Calculated properties

Task: estimate the PBE result for PbSi2C3 (space group Imm2) (+1.6% uniaxial strain along [010]).
Answer: m_e* 0.29 m_0